Simulation summary

At the vdW-DF-C09 level, orthorhombic BiAl2SbO8 in Immm (remark: without LO-TO splitting) shows a highest Γ-point phonon frequency of 719 cm⁻¹.
According to HSE06, monoclinic SnMgCu2SSe3 in Cm (same cell size and shape as Cu2CdSnSSe3) has a calculated band gap of 1.09 eV.